First-principles data

## Cd3Pt6CoNi2 in C2/m
GGA-PBEsol results
average nearest-neighbor distance at the 12-coordinate Cd site: 2.757 angstrom